First-principles data

* MnCoAl2 in P4/mmm, No. 123: WC V/N 12 Å^3/atom